We ran r²SCAN on LaAg4Si2 (#10) and found that its density of states within about 0.4 eV of the Fermi energy is 0.326 states/eV per atom. We ran optB88-vdW on bismuth on the tin site in Zr6AuSn (#200) (1 out of 4) and found that its density of states within about 0.4 eV of the Fermi energy is 0.894 states/eV per atom. We ran GGA-PBEsol on the neutral iron vacancy in Ru2FeAl (#123) (32-atom simulation cell) and found that its density of states within about 0.4 eV of the Fermi energy is 0.779 states/eV per atom, its spin polarization around the Fermi energy is 2.18 %, its total spin magnetic moment of the cell is 19.39 Bohr magnetons and its largest single-site spin moment (m_max) is 2.635 Bohr magnetons. When a neutral yttrium-on-magnesium antisite defect (site 2 of 3) in CaMg5Y4 (#123) (40-atom simulation cell) is calculated with GGA-PBEsol, the density of states within about 0.4 eV of the Fermi energy is 1.058 states/eV per atom. We ran r²SCAN on a neutral gold-on-gallium antisite defect (8-fold site) in LaAu4Ga3 (#123) (32-atom simulation cell) and found that its density of states within about 0.4 eV of the Fermi energy is 0.422 states/eV per atom. We ran LDA on NbWSiC3 (P3m1) and found that its density of states within about 0.4 eV of the Fermi energy is 0.435 states/eV per atom. We ran r2SCAN+SOC on Y5Ga2Sn (#69) and found that its density of states within about 0.4 eV of the Fermi energy is 0.887 states/eV per atom. When Co substituting for Cr (site 2 of 3) in rhombohedral Cr2Se3 (R-3) (12.5% Co) is calculated with r²SCAN, the density of states within about 0.4 eV of the Fermi energy is 0.287 states/eV per atom, the spin polarization around the Fermi energy is 65.69 %, the total spin magnetic moment of the cell is 21.02 Bohr magnetons and the largest single-site spin moment (m_max) is 3.215 Bohr magnetons.